When a (110)-oriented surface of LiTlSe<sub>2</sub> [I-42d, tetragonal] (8.4 Å slab) is calculated with PBEsol, the ionization potential is 5.9 eV.
We ran HSE06 on the (100) surface of GaAl4N5 [I-4] (7.0 Å film) and found that its ionization potential is 6.5 eV.
When a (100)-oriented surface of InGaPSb [Pmm2, orthorhombic] (18.9 Å slab) is calculated with r2SCAN, the ionization potential is 4.6 eV.
We ran LDA on a (100)-oriented surface of MgHg<sub>2</sub>Se<sub>3</sub> [Imm2, orthorhombic] (10.8 Å slab) and found that its ionization potential is 5.6 eV.
We ran r²SCAN+D3(BJ) on an ultrathin sheet of NbTeSeI<sub>2</sub> [C2/m, monoclinic] (1 layer thick) and found that its ionization potential is 5.1 eV.
When the (010) surface of MgZn2O3 [Cc] (9.6 Å film) is calculated with HISS, the ionization potential is 7.2 eV.
When the (010) surface of Mg2Cd3Se2Te3 [Imm2] (4.5 Å film) is calculated with r²SCAN+rVV10, the ionization potential is 5.8 eV.
We ran HSE12s on the (10-10) surface of CuPtF6 [R-3] (7.2 Å film) (remark: doubtful: this k-mesh is coarse for a metal) and found that its ionization potential is 10.1 eV.
We ran HSE06 on a (311)-oriented surface of cuprite cuprous oxide (6.4 Å slab) and found that its ionization potential is 5.4 eV. In the lab, Cu2O (Pn-3m) shows an ionisation energy of 5.4 eV.
When the (100) surface of Ag2H2F5 [Immm] (7.1 Å film) is calculated with LDA, the ionization potential is 7.5 eV.
When a (100)-oriented surface of ScHfTaO<sub>6</sub> [P4<sub>2</sub>nm, tetragonal] (4.8 Å slab) is calculated with r2SCAN, the ionization potential is 8.0 eV.
We ran r2SCAN on a (11-20)-oriented surface of LaNiSb [P6<sub>3</sub>/mmc, hexagonal] (6.5 Å slab) and found that its ionization potential is 3.6 eV.
When a (110)-cut slab of CaCuBi (thickness: approx. 9 Å) is calculated with r2SCAN, the ionization potential is 3.3 eV.
We ran PBEsol on a (100)-oriented surface of Cd<sub>4</sub>HgTe<sub>5</sub> [I-4m2, tetragonal] (9.2 Å slab) and found that its ionization potential is 5.2 eV.
When a (11-20)-oriented surface of BaPtTe [P6<sub>3</sub>/mmc, hexagonal] (9.2 Å slab) is calculated with HSE12, the ionization potential is 3.4 eV.
We ran sX-LDA on the (10-10) surface of Ca3N2 [R-3c] (3.5 Å film) and found that its ionization potential is 2.6 eV.
When an ultrathin sheet of PbAt<sub>2</sub> [R-3m, rhombohedral] (N = 3 layers) is calculated with LAK, the ionization potential is 5.8 eV.
We ran vdW-DF2 on an ultrathin sheet of Ge<sub>3</sub>As<sub>2</sub>P [C2/m, monoclinic] (1 layer thick) and found that its ionization potential is 5.7 eV.
We ran r2SCAN on a (010)-oriented surface of Pb<sub>3</sub>SSe<sub>2</sub> [P2<sub>1</sub>/m, monoclinic] (4.3 Å slab) and found that its ionization potential is 4.9 eV.
We ran r2SCAN on a (101)-oriented surface of BeCu<sub>2</sub>I<sub>4</sub> [I-42m, tetragonal] (5.3 Å slab) and found that its ionization potential is 5.4 eV.
We ran PBEsol on a (11-20)-oriented surface of In<sub>4</sub>PSb<sub>3</sub> [R3m, rhombohedral] (4.5 Å slab) and found that its ionization potential is 5.0 eV.
When an ultrathin sheet of Lu<sub>2</sub>CAt<sub>2</sub> [P-3m1, trigonal] (1 layer thick) is calculated with OFR2, the ionization potential is 4.3 eV.
When an ultrathin sheet of Mo<sub>5</sub>S<sub>7</sub>SeTe<sub>2</sub> is calculated with PBEsol (remark: doubtful), the ionization potential is 5.4 eV.
When a (010)-oriented surface of YWN<sub>3</sub> [C2/m, monoclinic] (5.3 Å slab) is calculated with r²SCAN+SOC, the ionization potential is 5.1 eV.